First-principles data

Ir₃MoO₈ (Immm, #71) was studied in DFT (r2SCAN), where its E_f equals -1.24 eV per atom.
Within DFT (r2SCAN), Ga₃O₄ (P1̄, #2) is found to have an E_f of -1.90 eV per atom.